Calculated properties

r2SCAN gives PtLuAs (space group F-43m) a shear modulus μ of 41 GPa and an E-modulus of 111 GPa.

PET-MAD corrected by r2SCAN, by heating in classical dynamics gives WTaTlO6 (space group Ima2) a first structural phase transition temperature (change in average-structure symmetry, MD with a DFT-corrected MLIP) of 788 K.

r2SCAN predicts that CaMg2Ir4Ge2 (space group I4/mmm) has an E_form of -0.53 eV atom⁻¹.

r2SCAN+U gives MnPdF6 (space group P21/c) a maximum local moment m_max of 2.67 μB, a μ_0M_s of 0.56 T and an E(lowest non-FM order) − E(FM) of 3 meV per magnetic atom.

r2SCAN predicts that NaPtBi (space group P4/nmm) has an E_form of -0.30 eV atom⁻¹.

r2SCAN predicts that Mn4Sr4O11 (space group Amm2) has a maximum local moment m_max of 2.90 μB, a μ_0M_s of 0.00 T and an E(lowest non-FM order) − E(FM) of -129 meV per magnetic atom.

r2SCAN+rVV10 predicts that AsTe2 (space group C2) has a mean atomic volume of 32.2 Å³/atom.

r2SCAN predicts that AlInMgF6 (space group F-43m) has a ρ_calc of 3.96 g cm⁻³, a decomposition energy (negative if stable) of 97 meV per atom and a cohesive energy of 4.76 eV atom⁻¹.